Relaxed structures from a DFT study of these cases:
- rutile TiO2 with 3 V for Ti and 1 Li for Ti in 16 formula units; lowest arrangement found, stress-free
- anatase TiO2 with 3 V for Ti and 1 Li for Ti in 16 formula units; lowest arrangement found, stress-free
- α-PbO2-type TiO2 with 3 V for Ti and 1 Li for Ti in 16 formula units; lowest arrangement found, stress-free

They can include metastable forms, forms that only their symmetry keeps from distorting, and reference structures, such as a clean host or a free molecule. Many lattices were held, and may come from another functional. Learned potentials proposed many of the starting structures, and made any amorphous part.

A crystal, started in the rutile structure (LiTi12V3O32), loosely relaxed in PBEsol with the lattice free:
{"group": "Cm", "cell": {"a": 11.722, "b": 12.963, "c": 8.741, "beta": 132.07}, "sites": [["Li", "2a", 0.0032, 0, 0.0046], ["O", "2a", 0.0964, 0, 0.6961], ["O", "2a", 0.0994, 0.5, 0.6995], ["O", "2a", 0.1515, 0, 0.3096], ["O", "2a", 0.1595, 0.5, 0.3048], ["O", "2a", 0.3463, 0, 0.6935], ["O", "2a", 0.3521, 0.5, 0.6873], ["O", "2a", 0.396, 0.5, 0.2989], ["O", "2a", 0.4029, 0, 0.3031], ["O", "4b", 0.098, 0.248, 0.1956], ["O", "4b", 0.1249, 0.4025, 0.9985], ["O", "4b", 0.1259, 0.1524, 0.5013], ["O", "4b", 0.126, 0.3488, 0.4999], ["O", "4b", 0.1421, 0.099, 0.0003], ["O", "4b", 0.152, 0.2498, 0.8026], ["O", "4b", 0.3497, 0.25, 0.1981], ["O", "4b", 0.3592, 0.4011, 0.9994], ["O", "4b", 0.3743, 0.1534, 0.4999], ["O", "4b", 0.3756, 0.3523, 0.4992], ["O", "4b", 0.3757, 0.0964, 0.001], ["O", "4b", 0.4034, 0.2535, 0.8056], ["Ti", "2a", 0.1089, 0, 0.4831], ["Ti", "2a", 0.1123, 0.5, 0.5013], ["Ti", "2a", 0.3576, 0, 0.4837], ["Ti", "2a", 0.491, 0, 0.9786], ["Ti", "4b", 0.126, 0.2579, 0.0026], ["Ti", "4b", 0.247, 0.2496, 0.5025], ["Ti", "4b", 0.3745, 0.2409, 0.0018], ["Ti", "4b", 0.4976, 0.2509, 0.5027], ["V", "2a", 0.2235, 0, 0.9788], ["V", "2a", 0.2674, 0.5, 0.0007], ["V", "2a", 0.3568, 0.5, 0.4998]]}

A crystal, started in the rutile structure (1 Li, 32 O, 12 Ti and 3 V atoms), loosely relaxed in PBEsol with the lattice free:
48
Lattice="4.5829 4.5788 5.8529 4.5833 4.5827 -5.8562 -4.5985 4.5983 -5.856" pbc="T T T"
O 0.871 8.3 -10.084
Ti 2.203 6.998 -7.339
O 0.882 8.335 -7.338
Ti -0.044 4.664 -5.904
O 1.399 6.009 -5.87
O 3.195 7.786 -5.874
Ti 4.52 9.275 -5.841
O 0.873 3.735 -4.397
O -0.936 5.537 -4.421
Ti 2.192 7.019 -4.402
O 0.868 8.339 -4.388
O 5.455 8.304 -4.431
O 3.651 10.116 -4.408
O 3.651 5.516 -4.229
V 4.593 4.641 -3.149
Ti -0.06 4.684 -2.995
O 5.941 5.994 -2.966
O 5.948 10.596 -2.956
O -1.403 3.241 -2.94
O 3.184 3.24 -2.869
O 1.362 6.012 -2.943
O 3.169 7.825 -2.947
Ti 4.541 9.25 -2.914
O 0.866 8.297 -1.682
V 2.072 2.331 -1.515
O 0.913 3.705 -1.479
O -0.93 5.508 -1.482
O 3.687 5.532 -1.482
Ti 2.35 6.847 -1.49
O 5.441 8.301 -1.486
O 3.668 10.127 -1.481
Ti 6.767 6.845 -1.414
O 1.444 1.499 -0.132
O 3.179 3.239 -0.031
Ti 4.541 4.587 -0.04
O 1.354 6.042 -0.019
O 5.955 6.013 0.017
O 3.129 7.841 -0.016
O 7.709 7.771 -0.05
Ti 2.252 2.407 1.403
Ti 6.943 7.076 1.416
O 3.694 5.517 1.469
Ti 2.372 6.837 1.455
O 3.177 3.229 2.883
O 5.982 6.043 3.001
V 4.466 4.516 3.094
O 3.643 5.51 4.175
Li 4.559 4.6 5.812

A crystal, started in the rutile structure (1 Li, 32 O, 12 Ti and 3 V atoms), loosely relaxed in PBEsol with the lattice free:
48
Lattice="4.608 4.5997 5.8627 4.5987 4.5993 -5.8553 -4.5899 4.5812 -5.8624" pbc="T T T"
O 0.896 8.264 -10.269
O 1.417 10.579 -8.73
O 0.857 8.236 -7.361
Ti 2.325 6.935 -7.279
V 2.423 11.351 -7.143
O 1.388 5.978 -5.897
O 3.182 7.806 -5.874
Ti -0.002 4.654 -5.768
O 0.912 3.671 -4.45
O -0.889 5.471 -4.396
O 3.677 5.499 -4.411
Ti -2.297 6.866 -4.416
Ti 2.318 6.928 -4.354
O 0.906 8.277 -4.415
O 3.666 10.119 -4.418
O 5.46 8.298 -4.335
V 2.377 11.402 -4.189
O 3.183 3.209 -3.124
O 5.966 10.522 -2.952
O -1.417 3.184 -2.944
Ti 0.106 4.494 -2.887
Ti 4.67 4.69 -2.931
O 1.397 5.989 -2.939
O -1.404 7.757 -2.88
O 3.226 7.798 -2.946
V 4.728 9.215 -2.741
O 5.534 8.268 -1.558
O 3.765 10.007 -1.575
O -0.93 5.513 -1.482
O 3.667 5.469 -1.486
Ti 2.306 6.913 -1.477
O 0.934 8.316 -1.496
Li 2.264 2.304 -1.447
O 0.836 3.74 -1.435
O 6.006 6.01 -0.107
O 7.771 7.778 -0.104
Ti 0.095 0.12 -0.008
Ti 4.462 4.479 -0.006
O 1.395 5.998 -0.014
O 3.212 7.792 -0.023
O 1.372 1.377 0.11
O 3.195 3.212 0.109
Ti 0.09 4.568 0.085
Ti 2.326 6.928 1.439
O 3.683 5.504 1.453
O 5.977 5.992 2.734
Ti 4.492 4.511 2.927
O 3.714 5.522 4.369

A crystal, started in the rutile structure (1 Li, 32 O, 12 Ti and 3 V atoms), loosely relaxed in PBEsol with the lattice free:
48
Lattice="4.6119 4.6144 5.8584 4.6124 4.6069 -5.8531 -4.5775 4.5724 -5.8527" pbc="T T T"
O 0.929 8.314 -10.223
V 2.334 11.461 -7.547
Ti -2.222 6.788 -7.299
Ti 2.335 6.941 -7.344
O 0.906 8.272 -7.309
O 1.366 5.943 -5.84
O 3.182 7.799 -5.835
Ti 4.685 9.141 -5.771
O 1.439 10.58 -5.768
O 3.216 12.356 -5.772
V 0.084 4.698 -5.672
V 2.419 11.377 -4.61
O 0.901 3.686 -4.47
O -0.85 5.434 -4.478
O 3.705 5.528 -4.377
O 0.87 8.25 -4.375
O 5.446 8.348 -4.35
O 3.675 10.129 -4.377
Ti 2.348 6.954 -4.331
O 3.153 3.185 -2.994
O -1.402 3.198 -2.926
Ti 4.469 4.501 -2.926
O 1.387 5.984 -2.934
O 3.198 7.811 -2.907
O 6.006 10.606 -2.897
Ti 0.042 4.635 -2.825
Ti 4.747 9.147 -2.805
O 5.985 5.995 -2.75
O 0.874 3.705 -1.468
O -0.925 5.511 -1.459
O 3.681 5.512 -1.466
O 0.906 8.282 -1.459
Ti 2.327 6.929 -1.408
O 5.546 8.254 -1.394
O 3.752 10.041 -1.391
O 1.348 1.392 -0.12
O 3.181 3.23 -0.122
Ti 0.088 0.123 0.001
Ti 4.453 4.484 0.008
O 1.388 6.003 0.022
O 3.214 7.795 0.019
Li 2.245 2.325 1.425
O 3.663 5.48 1.483
Ti 2.314 6.926 1.457
Ti 4.685 4.718 2.93
O 6.003 6.033 2.863
O 3.186 3.208 3.097
O 3.675 5.516 4.396

A crystal, started in the rutile structure (1 Li, 32 O, 12 Ti and 3 V atoms), relaxed in PBEsol with the lattice free:
48
Lattice="4.5677 4.5622 5.8493 4.5617 4.5699 -5.8506 -4.6272 4.6294 -5.8552" pbc="T T T"
O 0.877 8.24 -10.309
O -1.508 7.721 -8.768
O 1.398 10.629 -8.761
Ti 2.263 6.844 -7.381
Ti 2.23 11.477 -7.374
Ti -2.295 6.951 -7.311
O 0.846 8.27 -7.166
Ti 0.004 4.625 -5.871
O 1.35 5.979 -5.853
O 3.133 7.76 -5.854
Ti 4.482 9.107 -5.872
O -3.234 5.995 -5.824
O -1.415 7.823 -5.832
O 1.281 10.523 -5.824
O 3.124 12.351 -5.815
O 3.645 5.468 -4.483
O 0.863 3.671 -4.363
O -0.906 5.507 -4.359
Ti 2.389 6.721 -4.391
Ti -2.368 6.868 -4.372
O 5.436 8.25 -4.365
O 3.598 10.017 -4.359
Ti 2.257 11.494 -4.38
O 0.842 8.272 -4.322
V -0.025 9.211 -3.198
O -1.475 3.204 -2.972
Ti -0.025 4.582 -2.952
Ti 4.522 9.136 -2.953
O 5.905 10.587 -2.976
Li 4.531 4.588 -2.939
O 1.389 5.949 -2.885
O 3.162 7.719 -2.882
O -1.391 7.849 -2.893
O 1.258 10.502 -2.894
Ti 2.142 6.965 -1.475
O 0.844 8.266 -1.464
O 0.865 3.671 -1.438
O -0.918 5.491 -1.437
O 5.442 8.249 -1.436
O 3.622 10.031 -1.441
O 3.633 5.481 -1.273
V 4.588 4.601 -0.23
O 1.362 5.991 0.114
O 3.121 7.748 0.114
V 2.047 7.064 1.402
O 3.687 5.423 1.509
O 3.638 5.47 4.337
Ti 4.491 4.644 5.74

A crystal, started in the rutile structure (1 Li, 32 O, 12 Ti and 3 V atoms), relaxed in r2SCAN+rVV10 with the lattice free:
48
Lattice="4.5553 4.549 5.8679 4.5487 4.5556 -5.8679 -4.62 4.6203 -5.873" pbc="T T T"
O 0.872 8.218 -10.328
O -1.506 7.706 -8.794
O 1.385 10.597 -8.792
Ti 2.264 6.823 -7.385
Ti 2.194 11.42 -7.368
Ti -2.308 6.918 -7.347
O 0.836 8.254 -7.21
Ti -0.003 4.609 -5.868
O 1.344 5.966 -5.874
O 3.122 7.744 -5.874
O -1.41 7.812 -5.857
Ti 4.477 9.091 -5.868
O 1.275 10.498 -5.855
O -3.227 5.979 -5.842
O 3.112 12.318 -5.839
O 3.633 5.456 -4.493
O 0.863 3.666 -4.381
O -0.904 5.499 -4.375
Ti 2.378 6.709 -4.394
Ti -2.367 6.851 -4.377
O 5.421 8.226 -4.381
O 3.588 9.992 -4.375
Ti 2.243 11.461 -4.38
O 0.835 8.255 -4.341
V -0.055 9.168 -3.218
O -1.47 3.197 -2.986
Li 4.515 4.577 -2.955
O 5.89 10.558 -2.987
Ti -0.02 4.576 -2.941
O 1.384 5.936 -2.894
O 3.153 7.703 -2.893
O -1.391 7.835 -2.906
Ti 4.51 9.109 -2.942
O 1.252 10.478 -2.907
Ti 2.132 6.956 -1.465
O 0.84 8.248 -1.469
O 0.861 3.662 -1.443
O -0.916 5.479 -1.446
O 5.427 8.228 -1.443
O 3.61 10.005 -1.447
O 3.628 5.463 -1.298
V 4.552 4.563 -0.255
Ti 9.02 9.182 -0.104
O 1.36 5.98 0.113
O 3.109 7.728 0.113
V 2.039 7.049 1.428
O 3.678 5.41 1.51
O 3.63 5.458 4.352

A crystal, started in the rutile structure (LiTi12V3O32), relaxed in LDA with the lattice free:
{"group": "Cm", "cell": {"a": 11.606, "b": 12.781, "c": 8.69, "beta": 131.84}, "sites": [["Li", "2a", 0.2464, 0, 0.994], ["O", "2a", 0.0196, 0, 0.8033], ["O", "2a", 0.0346, 0.5, 0.81], ["O", "2a", 0.2222, 0, 0.2049], ["O", "2a", 0.2295, 0.5, 0.1973], ["O", "2a", 0.2712, 0.5, 0.8017], ["O", "2a", 0.2907, 0, 0.7991], ["O", "2a", 0.4734, 0.5, 0.1972], ["O", "2a", 0.487, 0, 0.1988], ["O", "4b", 0.0041, 0.3528, 0.0019], ["O", "4b", 0.0049, 0.1518, 0.0037], ["O", "4b", 0.0077, 0.0973, 0.5072], ["O", "4b", 0.0312, 0.2489, 0.3072], ["O", "4b", 0.2265, 0.2505, 0.6975], ["O", "4b", 0.2503, 0.4022, 0.5004], ["O", "4b", 0.2537, 0.1578, 0.0037], ["O", "4b", 0.2545, 0.3545, 0.0013], ["O", "4b", 0.2602, 0.0965, 0.5003], ["O", "4b", 0.2814, 0.2532, 0.3067], ["O", "4b", 0.4763, 0.2494, 0.6974], ["O", "4b", 0.4932, 0.096, 0.4948], ["Ti", "2a", 0.1163, 0, 0.4801], ["Ti", "2a", 0.1251, 0.5, 0.5058], ["Ti", "2a", 0.3913, 0.5, 0.5302], ["Ti", "2a", 0.4838, 0.5, 0.9836], ["Ti", "4b", 0.0018, 0.2488, 0.5023], ["Ti", "4b", 0.129, 0.2467, 0.0024], ["Ti", "4b", 0.2519, 0.2531, 0.5015], ["Ti", "4b", 0.3749, 0.247, 0.0017], ["V", "2a", 0.2292, 0.5, 0.0012], ["V", "2a", 0.3528, 0, 0.459], ["V", "2a", 0.4805, 0, 0.9986]]}

A crystal, started in the columbite structure (1 Li, 32 O, 12 Ti and 3 V atoms), loosely relaxed in PBEsol with the lattice free:
48
Lattice="4.4806 5.4841 0.0049 4.5403 -5.5336 0.011 -0.0172 0.0053 -9.7603" pbc="T T T"
O 3.385 -3.446 -9.324
O 3.402 -0.718 -9.297
O 3.273 2.116 -9.339
O 7.996 -0.58 -9.152
V 4.568 -4.566 -8.754
V 2.168 -1.77 -8.556
Ti 6.823 -1.777 -8.544
Ti 4.523 0.978 -8.466
O 5.645 -3.543 -7.734
O 1.086 -0.688 -7.74
O 5.51 -0.682 -7.72
O 5.761 2.082 -7.656
O 3.249 -2.155 -6.928
O 3.466 0.63 -6.906
O 3.242 3.383 -6.926
O 7.905 0.656 -6.84
Ti 4.487 -1.036 -6.138
Ti 2.175 1.764 -6.12
V 6.857 1.709 -6.04
Ti 4.487 4.472 -6.026
O 5.715 -2.163 -5.308
O 0.976 0.62 -5.335
O 5.602 0.662 -5.312
O 5.699 3.36 -5.268
O 3.282 -3.456 -4.562
O 3.51 -0.677 -4.49
O 7.972 -0.74 -4.485
O 3.247 2.037 -4.512
Ti 4.454 0.917 -3.687
Ti 6.735 -1.871 -3.627
Ti 2.236 -1.794 -3.624
Ti 4.566 -4.717 -3.532
O 1.082 -0.613 -2.94
O 5.721 -3.44 -2.836
O 5.526 -0.683 -2.829
O 5.709 2.08 -2.834
O 7.924 0.666 -2.061
O 3.227 3.347 -2.117
O 3.264 -2.1 -2
O 3.49 0.632 -2.04
Ti 6.73 1.766 -1.258
Ti 2.398 1.958 -1.291
Ti 4.538 -0.963 -1.204
Li 4.484 4.564 -1.198
O 5.772 -2.067 -0.391
O 5.512 0.632 -0.365
O 1.035 0.773 -0.338
O 5.824 3.309 -0.204

A crystal, started in the columbite structure (1 Li, 32 O, 12 Ti and 3 V atoms), loosely relaxed in PBEsol with the lattice free:
48
Lattice="4.5378 5.5247 -0.0062 4.4867 -5.4823 -0.0168 0.0248 -0.0095 -9.7588" pbc="T T T"
O 3.522 -0.681 -9.376
O 8.002 -0.626 -9.395
O 3.318 2.074 -9.378
O 3.385 -3.512 -9.342
Ti 6.813 -1.771 -8.566
Ti 4.589 0.926 -8.557
Ti 2.207 -1.764 -8.509
V 4.448 -4.572 -8.369
O 1.057 -0.576 -7.874
O 5.647 -3.43 -7.757
O 5.561 -0.64 -7.723
O 5.77 2.129 -7.732
O 8.014 0.77 -7.012
O 3.229 3.329 -6.985
O 3.287 -2.063 -6.906
O 3.5 0.655 -6.922
Ti 4.51 -0.939 -6.093
Ti 2.391 1.929 -6.149
Li 4.569 4.576 -6.141
Ti 6.671 1.944 -6.025
O 5.54 0.68 -5.283
O 5.771 -2.036 -5.229
O 1.032 0.733 -5.162
O 5.84 3.36 -5.212
O 3.491 -0.641 -4.468
O 3.288 2.146 -4.456
O 3.351 -3.462 -4.434
O 7.88 -0.599 -4.364
V 4.629 -4.513 -3.758
Ti 2.242 -1.789 -3.663
V 6.842 -1.675 -3.684
Ti 4.513 0.987 -3.646
O 5.645 -3.45 -2.883
O 5.596 -0.687 -2.886
O 0.992 -0.641 -2.874
O 5.756 2.096 -2.822
O 3.493 0.643 -2.06
O 8.019 0.684 -2.07
O 3.273 3.419 -2.133
O 3.289 -2.114 -2.019
Ti 4.474 -0.957 -1.204
Ti 2.232 1.77 -1.154
Ti 6.84 1.781 -1.245
Ti 4.553 4.598 -1.205
O 5.744 -2.112 -0.46
O 1.033 0.625 -0.447
O 5.562 0.65 -0.403
O 5.765 3.417 -0.415

A crystal, started in the columbite structure (1 Li, 32 O, 12 Ti and 3 V atoms), loosely relaxed in PBEsol with the lattice free:
48
Lattice="4.5137 5.5129 0.0141 4.5054 -5.506 0.0047 -0.0203 -0.0085 -9.7402" pbc="T T T"
O 3.263 -3.353 -9.313
O 7.933 -0.693 -9.275
O 3.371 2.063 -9.299
O 3.384 -0.615 -9.203
V 6.686 -1.754 -8.561
V 2.315 -1.69 -8.563
V 4.588 1.039 -8.618
Ti 4.508 -4.474 -8.495
O 1.092 -0.693 -7.754
O 5.586 -0.675 -7.768
O 5.758 -3.385 -7.709
O 5.652 2.055 -7.728
O 3.251 -2.092 -7.004
O 3.538 0.65 -6.953
O 8.006 0.658 -6.91
O 3.279 3.409 -6.948
Ti 4.486 -0.947 -6.051
Ti 2.365 1.785 -6.084
Ti 4.487 4.515 -6.072
Ti 6.745 1.787 -6.045
O 5.727 -2.106 -5.295
O 1.048 0.629 -5.29
O 5.54 0.623 -5.331
O 5.741 3.372 -5.313
O 3.284 -3.44 -4.506
O 3.457 -0.681 -4.516
O 8.015 -0.669 -4.477
O 3.312 2.063 -4.501
Ti 4.546 -4.595 -3.706
Ti 2.273 -1.85 -3.608
Ti 6.714 -1.796 -3.633
Ti 4.509 0.879 -3.55
O 5.586 -0.613 -2.959
O 5.719 -3.4 -2.824
O 1.026 -0.658 -2.831
O 5.706 2.108 -2.816
O 3.231 -2.176 -2.092
O 3.436 0.694 -2.054
O 8.001 0.635 -2.005
O 3.278 3.421 -1.994
Li 4.538 -0.912 -1.252
Ti 6.871 1.904 -1.269
Ti 2.244 1.796 -1.247
Ti 4.515 4.568 -1.219
O 1.011 0.679 -0.387
O 5.546 0.754 -0.279
O 5.785 3.491 -0.323
O 5.873 -2.132 -0.242

A crystal, started in the columbite structure (1 Li, 32 O, 12 Ti and 3 V atoms), loosely relaxed in PBEsol with the lattice free:
48
Lattice="4.5266 5.5151 0.0132 4.505 -5.4972 -0.0014 -0.0128 -0.013 -9.7565" pbc="T T T"
O 3.442 -0.634 -9.344
O 7.983 -0.629 -9.33
O 3.274 2.122 -9.334
O 3.336 -3.355 -9.228
Ti 2.234 -1.927 -8.671
Ti 4.488 -4.545 -8.567
Ti 6.766 -1.815 -8.563
Ti 4.484 0.958 -8.528
O 5.757 -3.415 -7.683
O 5.535 -0.69 -7.665
O 5.721 2.079 -7.678
O 0.987 -0.699 -7.629
O 3.477 0.624 -6.859
O 7.98 0.653 -6.882
O 3.354 3.442 -6.865
O 3.239 -2.123 -6.832
Ti 4.477 -0.98 -6.136
Ti 2.189 1.748 -6.069
Ti 6.797 1.787 -6.121
V 4.574 4.49 -6.133
O 5.739 -2.111 -5.254
O 1.012 0.617 -5.303
O 5.641 3.469 -5.319
O 5.49 0.661 -5.183
O 7.997 -0.645 -4.535
O 3.182 -3.372 -4.438
O 3.379 -0.72 -4.438
O 3.333 2.042 -4.431
Ti 6.746 -1.729 -3.654
Ti 4.429 -4.569 -3.63
V 4.576 1.064 -3.643
V 2.393 -1.789 -3.523
O 5.62 2.16 -2.994
O 5.738 -3.386 -2.852
O 1.099 -0.723 -2.895
O 5.528 -0.579 -2.865
O 3.286 -1.996 -2.136
O 8.094 0.594 -2.098
O 3.523 0.716 -2.09
O 3.274 3.425 -2.04
Ti 2.235 1.829 -1.26
Li 6.826 1.818 -1.164
Ti 4.483 4.598 -1.239
Ti 4.62 -0.733 -1.109
O 5.752 -2.076 -0.392
O 1.048 0.68 -0.4
O 5.715 3.499 -0.36
O 5.503 0.625 -0.315

A crystal, started in the columbite structure (1 Li, 32 O, 12 Ti and 3 V atoms), loosely relaxed in PBEsol with the lattice free:
48
Lattice="4.5111 5.4979 -0.0005 4.5283 -5.5122 0.0023 -0.0019 0.0025 -9.7306" pbc="T T T"
O 3.288 -3.381 -9.31
O 8.02 -0.656 -9.318
O 3.31 2.082 -9.329
O 3.342 -0.672 -9.182
Ti 4.616 0.931 -8.576
Ti 4.451 -4.555 -8.519
V 2.286 -1.753 -8.51
Ti 6.77 -1.828 -8.549
O 5.74 -3.449 -7.66
O 1.08 -0.731 -7.709
O 5.538 -0.68 -7.692
O 5.744 2.068 -7.686
O 3.279 -2.092 -6.955
O 8.016 0.605 -6.9
O 3.283 3.364 -6.864
O 3.49 0.619 -6.848
Ti 4.53 -0.941 -6.075
Ti 6.727 1.749 -6.063
Ti 2.261 1.758 -6.141
Ti 4.515 4.488 -6.057
O 5.54 0.625 -5.265
O 5.747 3.371 -5.293
O 5.796 -2.114 -5.182
O 1.029 0.62 -5.25
O 3.312 -3.426 -4.487
O 3.541 -0.653 -4.426
O 7.957 -0.745 -4.439
O 3.375 2.026 -4.442
Ti 4.568 -4.531 -3.636
Ti 2.325 -1.834 -3.599
V 6.718 -1.737 -3.61
V 4.385 0.964 -3.567
O 5.677 -0.648 -2.967
O 5.778 -3.366 -2.867
O 5.66 2.014 -2.878
O 1.018 -0.652 -2.841
O 3.486 0.717 -2.155
O 3.176 -2.185 -2.073
O 3.262 3.442 -2.093
O 8.021 0.635 -2.03
Li 4.499 -0.958 -1.204
Ti 6.805 1.802 -1.245
Ti 4.541 4.545 -1.231
Ti 2.17 1.914 -1.118
O 1.02 0.638 -0.405
O 5.567 0.693 -0.377
O 5.809 -2.18 -0.343
O 5.748 3.418 -0.329

A crystal, started in the columbite structure (1 Li, 32 O, 12 Ti and 3 V atoms), relaxed in PBEsol with the lattice free:
48
Lattice="4.4854 5.4831 0.0099 4.5416 -5.5297 0.0053 -0.0164 -0.0043 -9.7422" pbc="T T T"
O 3.398 -3.446 -9.315
O 3.426 -0.715 -9.289
O 3.277 2.106 -9.313
O 8.009 -0.601 -9.163
V 4.568 -4.56 -8.696
V 2.187 -1.778 -8.554
Ti 6.844 -1.787 -8.56
Ti 4.505 0.949 -8.476
O 5.665 -3.543 -7.716
O 1.119 -0.711 -7.726
O 5.531 -0.693 -7.692
O 5.747 2.075 -7.683
O 3.272 -2.139 -6.919
O 3.473 0.622 -6.89
O 8.031 0.583 -6.873
O 3.264 3.38 -6.899
Ti 4.544 -1.022 -6.121
Ti 6.844 1.734 -6.1
Ti 2.206 1.759 -6.086
Ti 4.436 4.543 -6.049
O 5.731 -2.162 -5.289
O 1.019 0.628 -5.283
O 5.534 0.602 -5.25
O 5.741 3.387 -5.183
O 3.315 -3.436 -4.479
O 8.013 -0.723 -4.454
O 3.268 2.046 -4.488
O 3.433 -0.729 -4.429
V 2.204 -1.746 -3.66
Ti 4.524 0.943 -3.677
Ti 4.463 -4.569 -3.613
Ti 6.773 -1.885 -3.591
O 1.165 -0.671 -2.962
O 5.733 -3.457 -2.823
O 5.526 -0.686 -2.834
O 5.72 2.103 -2.824
O 3.257 -2.095 -2.062
O 7.953 0.652 -2.054
O 3.226 3.332 -2.091
O 3.499 0.624 -2.013
Ti 6.757 1.758 -1.25
Ti 2.378 1.897 -1.284
Ti 4.527 -0.978 -1.227
Li 4.47 4.576 -1.172
O 5.767 -2.066 -0.392
O 5.532 0.633 -0.374
O 1.044 0.758 -0.311
O 5.861 3.325 -0.228

A crystal, started in the columbite structure (1 Li, 32 O, 12 Ti and 3 V atoms), loosely relaxed in r2SCAN+rVV10 with the lattice free:
48
Lattice="4.4807 5.4824 0.0095 4.5376 -5.5296 0.0041 -0.0146 -0.0049 -9.7468" pbc="T T T"
O 3.4 -3.445 -9.326
O 3.419 -0.713 -9.295
O 3.282 2.111 -9.32
O 8.001 -0.6 -9.183
V 4.567 -4.559 -8.708
V 2.18 -1.774 -8.564
Ti 6.84 -1.781 -8.566
Ti 4.502 0.949 -8.481
O 5.659 -3.539 -7.725
O 1.121 -0.707 -7.73
O 5.53 -0.689 -7.693
O 5.74 2.079 -7.686
O 3.273 -2.143 -6.926
O 3.466 0.619 -6.896
O 8.02 0.577 -6.882
O 3.265 3.375 -6.906
Ti 4.538 -1.025 -6.124
Ti 6.84 1.732 -6.104
Ti 2.204 1.757 -6.09
Ti 4.432 4.542 -6.052
O 5.723 -2.166 -5.289
O 1.024 0.623 -5.281
O 5.533 0.598 -5.252
O 5.732 3.381 -5.18
O 3.317 -3.433 -4.482
O 8.002 -0.717 -4.46
O 3.268 2.051 -4.493
O 3.424 -0.726 -4.431
V 2.198 -1.741 -3.658
Ti 4.52 0.945 -3.68
Ti 4.462 -4.566 -3.614
Ti 6.77 -1.881 -3.593
O 1.167 -0.674 -2.947
O 5.726 -3.451 -2.821
O 5.526 -0.681 -2.833
O 5.713 2.105 -2.824
O 3.258 -2.104 -2.066
O 7.943 0.642 -2.056
O 3.233 3.328 -2.094
O 3.491 0.619 -2.018
Ti 6.756 1.751 -1.254
Ti 2.38 1.898 -1.281
Ti 4.524 -0.979 -1.228
Li 4.468 4.575 -1.176
O 5.758 -2.073 -0.392
O 5.529 0.627 -0.372
O 1.044 0.746 -0.311
O 5.845 3.329 -0.225

A crystal, started in the columbite structure (1 Li, 32 O, 12 Ti and 3 V atoms), loosely relaxed in LDA with the lattice free:
48
Lattice="4.4497 5.4267 0.0102 4.4984 -5.4671 0.006 -0.0175 -0.0039 -9.6661" pbc="T T T"
O 3.355 -3.396 -9.24
O 3.395 -0.703 -9.218
O 3.246 2.08 -9.235
O 7.941 -0.592 -9.095
V 4.518 -4.518 -8.623
V 2.162 -1.766 -8.493
Ti 6.776 -1.777 -8.49
Ti 4.465 0.929 -8.406
O 5.616 -3.491 -7.657
O 1.104 -0.689 -7.669
O 5.482 -0.68 -7.634
O 5.696 2.066 -7.627
O 3.238 -2.108 -6.87
O 3.443 0.614 -6.831
O 7.966 0.589 -6.83
O 3.237 3.342 -6.845
Ti 4.495 -1.002 -6.065
Ti 6.78 1.727 -6.047
Ti 2.184 1.754 -6.039
Ti 4.41 4.503 -6.009
O 5.682 -2.135 -5.243
O 1.009 0.621 -5.24
O 5.487 0.598 -5.213
O 5.694 3.35 -5.149
O 3.241 2.031 -4.45
O 3.282 -3.389 -4.441
O 3.403 -0.717 -4.393
O 7.94 -0.702 -4.424
Ti 4.427 -4.527 -3.579
Ti 6.727 -1.862 -3.562
V 2.184 -1.738 -3.623
Ti 4.483 0.927 -3.642
O 1.143 -0.662 -2.937
O 5.684 -3.413 -2.797
O 5.478 -0.672 -2.813
O 5.676 2.086 -2.805
O 3.213 3.302 -2.067
O 3.226 -2.073 -2.048
O 3.469 0.613 -1.997
O 7.887 0.641 -2.03
Ti 2.351 1.88 -1.266
Ti 4.487 -0.958 -1.216
Ti 6.701 1.745 -1.232
Li 4.436 4.538 -1.165
O 5.716 -2.051 -0.389
O 5.485 0.623 -0.371
O 1.037 0.744 -0.312
O 5.799 3.299 -0.239
